First-principles data

1. tetragonal TiIn3(100) surface (space group I4/mmm), 8.3 Å slab: r²SCAN+SOC work function Φ 4.3 eV
2. hexagonal LiSrP (space group P6_3/mmc): hybrid DFT (HSE06) length of lattice vector a 4.361 Å, lattice parameter c 8.037 Å, crystal density 3.150 g/cm³, ⟨dNN⟩ 2.752 Å, smallest interatomic separation 2.518 Å
3. rhombohedral Mg5In(10-10) surface (space group R32), 4.7 Å slab: DFT (r2SCAN) γ_surf 0.8 J m⁻²
4. La2Ir4GaAs3 (space group P-4m2), neutral Ir vacancy (site 3 of 3), 30-atom cell: DFT-PBEsol density of states N(E) averaged over approximately EF ± 0.4 eV 0.533 states/eV per atom
5. hexagonal Ta4AlC3 (space group P6_3/mmc), Pd dopant on a Ta site (Pd_{Ta}) (6-fold site), with 12.5% palladium: TPSS density of states N(E) averaged over approximately EF ± 0.4 eV 0.291 states/eV per atom
6. rhombohedral Ba6RhPd2Au (space group R3): hybrid DFT (HSE06) density of states N(E) averaged over approximately EF ± 0.4 eV 0.521 states/eV per atom
7. Sn2S3Te (space group C2/m), sheet, 2 layers: r²SCAN+D3(BJ)-ATM+SOC calculated energy gap 0.9 eV
8. orthorhombic Sc3CAs (space group Cmcm): DFT-PBEsol density of states N(E) averaged over approximately EF ± 0.4 eV 0.750 states/eV per atom